Computed values

Cu₅AgZn₂ (Amm2)
functional: DFT (r2SCAN)
shear modulus: 42.9 GPa
E: 117 GPa
Poisson's ratio: 0.36
crystal density: 9.10 g/cm^3
inverse volume compressibility: 139 GPa
universal elastic anisotropy index: 0.42

CoInTiS₃ (P2₁/m)
functional: DFT (r2SCAN)
electron effective mass m* (in-plane): 1.3 m_0
DOS effective mass md* of the conduction band: 3.2 m_0
electron effective density of states (Nc) at 300 K: 1.5e+20 per cm³
gap to the next-higher conduction band in the same spin channel: 0.03 eV
valence-band hole effective mass: 2.6 m_0
in-plane hole effective mass m*h,∥: 2.5 m_0